DFT results

When a sheet of GaSe (-0.8% in-plane biaxial strain) is calculated with PBEsol, the energy relative to the unstrained structure is 1.395 meV/atom and the mean in-plane stress (σ_xx + σ_yy)/2 (negative in compression) is -0.785 N/m.
When Sn3Si5 [No. 215] (+2.4% strain along the [111] axis, no transverse cell relaxation) is calculated with PBEsol, the energy relative to the unstrained structure is 6.041 meV/atom and the σ (uniaxial, tension positive) is 3.151 GPa.
We ran Tersoff (force field) on Ge9Si [No. 160] (applied [1-100]–[0001] shear of +2.25%) and found that its energy relative to the unstrained structure is 1.804 meV/atom and its τ_shear is 1.168 GPa.
We ran SevenNet-l3i5 (machine-learned potential) on ScInBi2O6 [R3] (+4.5% shear strain between [0001] and [11-20]) and found that its energy relative to the unstrained structure is 3.831 meV/atom and its τ_shear is 1.879 GPa.
We ran PBEsol on Nb2O5 [Pmm2] (-1.6% biaxial strain in the (010) plane) (remark: doubtful) and found that its energy relative to the unstrained structure is 9.978 meV/atom.
We ran rev-vdW-DF2 on Ge2Bi2Te5 [R3m] (+1% biaxial strain in the (0001) plane) and found that its energy relative to the unstrained structure is 1.307 meV/atom and its mean in-plane stress σ_∥ (positive = tensile) is 0.683 GPa.
We ran Stillinger-Weber (force field) on Zn2SSe [No. 156] (biaxially strained by -3.6% in the (0001) plane) and found that its energy relative to the unstrained structure is 29.01 meV/atom and its mean in-plane stress σ_∥ (positive = tensile) is -6.973 GPa.
We ran MACE-MPA-0 (machine-learned potential) on SnGeTe2 [R-3m] (-2% biaxial strain in the (11-20) plane) and found that its energy relative to the unstrained structure is 6.417 meV/atom and its mean in-plane stress σ_∥ (positive = tensile) is -1.768 GPa.
When RuTiBa2O6 [No. 123] ((001) biaxial strain, ε_∥ = -3%, ε_⊥ = 0) is calculated with PET-OMat-S (machine-learned potential), the energy relative to the unstrained structure is 30.69 meV/atom and the mean in-plane stress σ_∥ (positive = tensile) is -13.42 GPa.
We ran PBE+D3(BJ) on MoTiS2Se2 [No. 156] (-1.5% strain along the [1-100] axis, no transverse cell relaxation) and found that its energy relative to the unstrained structure is 2.416 meV/atom and its σ (uniaxial, tension positive) is -2.530 GPa.
We ran SevenNet-0 (machine-learned potential) on Sn8S2Se3Te3 [No. 25] (biaxially strained by -2% in the (010) plane) and found that its energy relative to the unstrained structure is 3.018 meV/atom and its mean in-plane stress σ_∥ (positive = tensile) is -0.797 GPa.
We ran r²SCAN on anatase HfO2 (biaxially strained by -0.5% in the (001) plane) and found that its energy relative to the unstrained structure is 0.762 meV/atom and its mean in-plane stress σ_∥ (positive = tensile) is -1.626 GPa.
When Ti5Te2Se2 [No. 12] (biaxially strained by -1.2% in the (100) plane) is calculated with PET-OMAD-S (machine-learned potential), the energy relative to the unstrained structure is 2.330 meV/atom and the mean in-plane stress σ_∥ (positive = tensile) is -1.624 GPa.
We ran PET-OMat-S (machine-learned potential) on a sheet of TaHfTe4 (+1% in-plane biaxial strain) and found that its energy relative to the unstrained structure is 1.813 meV/atom and its mean in-plane stress (σ_xx + σ_yy)/2 (negative in compression) is 0.674 N/m.
We ran SevenNet-0 (machine-learned potential) on Cd2SSe [P-6m2] (+1.2% biaxial strain in the (0001) plane) and found that its energy relative to the unstrained structure is 1.971 meV/atom and its mean in-plane stress σ_∥ (positive = tensile) is 1.147 GPa.
We ran Stillinger-Weber (force field) on Zn6SeS2Te3 [No. 157] ((0001) biaxial strain, ε_∥ = +1.6%, ε_⊥ = 0) and found that its energy relative to the unstrained structure is 8.246 meV/atom and its mean in-plane stress σ_∥ (positive = tensile) is 3.202 GPa.
We ran PET-OMAD-S (machine-learned potential) on Al2PAs [P3m1] (+1% uniaxial strain along [0001]) and found that its energy relative to the unstrained structure is 0.867 meV/atom and its σ (uniaxial, tension positive) is 1.272 GPa.
We ran PBEsol on InScO3 [No. 155] (+1% uniaxial deformation along [1-100]) and found that its energy relative to the unstrained structure is 0.725 meV/atom and its σ (uniaxial, tension positive) is 1.915 GPa.
When ZnCd2Pt [No. 123] (+2% strain along the [001] axis, no transverse cell relaxation) is calculated with LDA (remark: doubtful), the energy relative to the unstrained structure is 2.980 meV/atom.
We ran PET-OMAD-S (machine-learned potential) on Sn2Ag3Au3 [No. 25] (-1.6% uniaxial deformation along [010]) and found that its energy relative to the unstrained structure is 1.023 meV/atom and its σ (uniaxial, tension positive) is -1.157 GPa.
When In4Se3S [No. 156] (biaxially strained by +2% in the (0001) plane) is calculated with PBE+D3(BJ), the energy relative to the unstrained structure is 5.196 meV/atom and the mean in-plane stress σ_∥ (positive = tensile) is 1.405 GPa.
We ran MACE-MPA-0 (machine-learned potential) on Cr4Mo4CN7 [No. 156] ((0001) biaxial strain, ε_∥ = +2%, ε_⊥ = 0) and found that its energy relative to the unstrained structure is 18.11 meV/atom and its mean in-plane stress σ_∥ (positive = tensile) is 14.76 GPa.
When SiO2 [No. 1] (biaxially strained by -1% in the (001) plane) is calculated with PBEsol, the energy relative to the unstrained structure is 0.990 meV/atom and the mean in-plane stress σ_∥ (positive = tensile) is -0.773 GPa.
We ran PBE on TiHfSi2O8 [No. 119] (biaxially strained by -1.2% in the (001) plane) (remark: doubtful) and found that its energy relative to the unstrained structure is 3.717 meV/atom.
We ran PBE on wurtzite ZnO [P63mc] (+1.8% shear strain between [0001] and [11-20]) and found that its energy relative to the unstrained structure is 0.468 meV/atom and its τ_shear is 0.666 GPa.
We ran PET-OMat-S (machine-learned potential) on ZrTi3O8 [Pm] (+2% uniaxial strain along [100]) and found that its energy relative to the unstrained structure is 0.977 meV/atom and its σ (uniaxial, tension positive) is 0.925 GPa.
We ran SevenNet-l3i5 (machine-learned potential) on WMoO6 [P4/nmm] (+0.5% biaxial strain in the (001) plane) and found that its energy relative to the unstrained structure is 0.880 meV/atom and its mean in-plane stress σ_∥ (positive = tensile) is 1.939 GPa.
When Co6TaTi [No. 123] (+3.6% uniaxial deformation along [100]) is calculated with EAM (force field), the energy relative to the unstrained structure is 5.201 meV/atom and the σ (uniaxial, tension positive) is 3.770 GPa.
When Si11C [No. 8] (applied [010]–[001] shear of +1.5%) is calculated with MEAM (force field), the energy relative to the unstrained structure is 0.705 meV/atom and the τ_shear is 0.816 GPa.
We ran PBEsol on Sn3Ge3N8 [R-3m] (+2.25% biaxial strain in the (0001) plane, other dimensions held) and found that its energy relative to the unstrained structure is 16.77 meV/atom and its mean in-plane stress σ_∥ (positive = tensile) is 10.08 GPa.
When TiSiO4 [Cmmm] (+3% biaxial strain in the (001) plane) is calculated with PET-MAD-S 1.6 (machine-learned potential), the energy relative to the unstrained structure is 20.79 meV/atom and the mean in-plane stress σ_∥ (positive = tensile) is 11.40 GPa.
We ran PBEsol on Ge2ZrTiO6 [No. 160] (+2.4% uniaxial deformation along [0001]) and found that its energy relative to the unstrained structure is 2.144 meV/atom and its σ (uniaxial, tension positive) is 2.446 GPa.